First-principles data

| Crystal | Symmetry | Theory | States at the Fermi level per eV per atom of its element (Cu 3d) | States at the Fermi level per eV per atom of its element (Pt 5d) | States at the Fermi level per eV per atom of its element (Cr 3d) | States at the Fermi level per eV per atom of its element (O 2p) |
|---|---|---|---|---|---|---|
| CuPtCrO₆ | C2/c, no. 15 | r²SCAN+U | 0.30 | 0.49 | 0.78 | 0.36 |